DFT results

1. Ba3SrCa4Sn2Si2 in Pm, no. 6, m/n superlattice, m = 1, n = 1: PET-OMat-S (machine-learned potential) formation energy per atom -0.54 eV/atom
2. BaCuGe2 in Cmcm, no. 63: PET-MAD-S 1.6 (machine-learned potential) formation energy per atom -0.44 eV/atom
3. LaCoSiP in P4/nmm, no. 129: GGA-PBEsol formation energy per atom -0.97 eV/atom
4. Co4Pt2Cu3Ni3 in Pmc21, 2 + 2 superlattice: SevenNet-0 (machine-learned potential) formation energy per atom 0.02 eV/atom